DFT results

Within PBEsol, the neutral O vacancy (4-fold site) in monoclinic hafnium oxide (24-site supercell, μ_O at the O-rich limit) is found to have an E$_{f}$ of 6.6 eV.
A neutral Ge-on-Ga antisite (site 1 of 2) in tetragonal MgGa$_{2}$GeN$_{4}$ in I$\bar{4}$ (40-atom supercell, referenced to the pure elements) was studied in MACE-MPA-0 (machine-learned potential), where its E$_{f}$ equals 1.0 eV.
Within PBE, the neutral Co vacancy (site 1 of 2) in tetragonal Co$_{3}$NiSi$_{8}$ in I4/mmm (24-atom supercell, referenced to the pure elements) is found to have an E$_{f}$ of 2.6 eV.
A neutral Ga-on-In antisite (6-fold site) in monoclinic InGaO$_{3}$ in Cm (30-atom supercell, referenced to the pure elements) was studied in PBE+D3(BJ) (remark: doubtful: it includes the strain energy of another functional's geometry), where its E$_{f}$ equals -0.9 eV.
Within PET-OMAD-S (machine-learned potential), a neutral S interstitial in tetragonal lead(IV) sulfide in I4/mcm (24-site supercell, μ_S at the S-rich limit) is found to have an E$_{f}$ of 1.3 eV.
A neutral Pb-on-S antisite in orthorhombic SnPb$_{3}$SSe$_{2}$Te in Pmmm (32-atom supercell, referenced to the pure elements) was studied in PBE, where its E$_{f}$ equals 2.7 eV.
A neutral As interstitial in orthorhombic ordered Ga$_{0.75}$Al$_{0.25}$P$_{0.25}$As$_{0.75}$ in Amm2 (32-atom supercell, referenced to the pure elements) was studied in PW91 (remark: doubtful: it includes the strain energy of another functional's geometry), where its E$_{f}$ equals 3.3 eV.
A neutral S-on-P antisite (site 2 of 2) in SnPS3 in Pc (40-atom cell, from the pure elements) was studied in LDA (remark: doubtful: it includes the strain energy of another functional's geometry), where its E$_{f}$ equals 2.4 eV.
The neutral Se vacancy in tetragonal ordered CdS$_{0.4}$Se$_{0.4}$Te$_{0.2}$ in I$\bar{4}$m2 (30-atom supercell, referenced to the pure elements) was studied in AM05 (remark: doubtful: it includes the strain energy of another functional's geometry), where its E$_{f}$ equals 2.5 eV.
A neutral O interstitial in GeSiO4 in Cmmm (under +2% of biaxial strain in the (001) plane ({001} on the underlying tetragonal axes), 24-atom cell, from the pure elements) was studied in PBEsol, where its E$_{f}$ equals 3.6 eV.
A neutral Th vacancy (20-fold site) in Th2Ni17 in P63/mmc (38-atom cell, Th-rich) was studied in r²SCAN, where its E$_{f}$ equals 5.6 eV.
Within SevenNet-0 (machine-learned potential), the neutral Ge vacancy (site 3 of 3) in monoclinic ordered Ge$_{0.1875}$Si$_{0.8125}$ in Cm (32-site supercell, μ_Si at the Si-rich limit) is found to have an E$_{f}$ of 2.1 eV.
Within SevenNet-l3i5+D3(BJ) (machine-learned potential), the neutral O vacancy in tetragonal bismuth arsenate in I4$_{1}$/a (24-atom supercell, referenced to the pure elements) is found to have an E$_{f}$ of 1.9 eV.
A neutral Si-on-Sn antisite in tetragonal ordered Sn$_{0.5}$Si$_{0.5}$O$_{2}$ in I4$_{1}$/amd (36-atom supercell, referenced to the pure elements) was studied in LDA, where its E$_{f}$ equals -0.5 eV.
Within r²SCAN, the neutral K vacancy in rhombohedral KPt$_{2}$S$_{3}$ in R$\bar{3}$m (24-atom supercell, referenced to the pure elements) is found to have an E$_{f}$ of 3.3 eV.
Within PET-OMat-S+D3(BJ) (machine-learned potential), the neutral Ga vacancy in orthorhombic ordered CuIn$_{0.5}$Ga$_{0.5}$O$_{2}$ in Pmma (32-atom supercell, referenced to the pure elements) is found to have an E$_{f}$ of 6.7 eV.
The neutral Mg vacancy in orthorhombic ordered Mg$_{0.5}$Zn$_{0.5}$O in Pmn2$_{1}$ (biaxially strained by +0.8% in the (001) plane ({0001} in hexagonal notation), cell of 32 atoms, elemental reference states) was studied in PBE, where its E$_{f}$ equals 8.1 eV.
The neutral Ga vacancy in orthorhombic Ga$_{2}$AlAs$_{3}$ in Imm2 (30-atom supercell, referenced to the pure elements) was studied in PBEsol, where its E$_{f}$ equals 3.5 eV.
Within PBE, a neutral Te vacancy in Nb5Te4 in I4/m (27-atom cell, Te-rich) (remark: doubtful: it includes the strain energy of another functional's geometry) is found to have an E$_{f}$ of 2.5 eV.
The neutral Cd vacancy in sphalerite-type cadmium telluride (32-site supercell, μ_Cd at the Cd-rich limit) was studied in MACE-MPA-0+D3(BJ) (machine-learned potential), where its E$_{f}$ equals 1.2 eV.
The neutral S vacancy (site 2 of 3) in rhombohedral ordered CdS$_{0.6}$Se$_{0.4}$ in R3m (30-atom supercell, referenced to the pure elements) was studied in PBE+D4 (remark: doubtful: it includes the strain energy of another functional's geometry), where its E$_{f}$ equals 3.1 eV.
A neutral Ga vacancy in In2GaAlN4 in I-4 (32-atom cell, from the pure elements) was studied in PBEsol, where its E$_{f}$ equals 7.7 eV.
Within PBE, the neutral O vacancy (next to 1 Si and 2 Sn) in orthorhombic ordered Sn$_{0.5}$Ge$_{0.25}$Si$_{0.25}$O$_{2}$ in Cmmm (24-atom supercell, referenced to the pure elements) is found to have an E$_{f}$ of 3.4 eV.
Within LDA, a neutral As vacancy in PdAs2 in Pa-3 (24-atom cell, Pd-rich) is found to have an E$_{f}$ of 1.7 eV.
Within PBEsol, the neutral N vacancy (site 5 of 5) in monoclinic Al$_{2}$B$_{3}$N$_{5}$ in Cm (30-atom supercell, referenced to the pure elements) is found to have an E$_{f}$ of 6.3 eV.
A neutral Ge-on-Sn antisite in orthorhombic ordered Sn$_{0.5}$Ge$_{0.5}$O$_{2}$ in Cmmm (24-atom supercell, referenced to the pure elements) was studied in PBE+D3(BJ) (remark: doubtful: it includes the strain energy of another functional's geometry), where its E$_{f}$ equals 0.0 eV.
A neutral Se vacancy (6-fold site) in Sb2Se2Te in R3m (35-atom cell, from the pure elements) was studied in optB88-vdW (remark: doubtful: it includes the strain energy of another functional's geometry), where its E$_{f}$ equals 1.4 eV.
The neutral S vacancy (site 2 of 4) in orthorhombic ordered W$_{0.25}$Mo$_{0.75}$S$_{2}$ in Pmm2 (24-atom supercell, referenced to the pure elements) was studied in PBE+D3(BJ), where its E$_{f}$ equals 3.4 eV.
Within MACE-MPA-0+D3(BJ) (machine-learned potential), the neutral Se vacancy in hexagonal ordered AlSe$_{0.5}$S$_{0.5}$ in P$\bar{6}$m2 (32-atom supercell, referenced to the pure elements) is found to have an E$_{f}$ of 2.9 eV.
Within AM05, neutral Cu in an interstitial position in orthorhombic KMgP in Cmme (-4.5% biaxial strain in the (110) plane of the ordered structure, 24-atom supercell, referenced to the pure elements) (remark: doubtful: it includes the strain energy of another functional's geometry) is found to have an E$_{f}$ of 3.0 eV.
Within PBEsol+D3(BJ), neutral Li in an interstitial position in trigonal CdZn$_{5}$S$_{6}$ in P3m1 (36-atom supercell, referenced to the pure elements) (remark: doubtful: it includes the strain energy of another functional's geometry) is found to have an E$_{f}$ of 0.2 eV.
A neutral Si vacancy (site 3 of 4) in GeSi2 in P-1 (24-atom cell, Ge-rich) was studied in MACE-MPA-0 (machine-learned potential), where its E$_{f}$ equals 2.1 eV.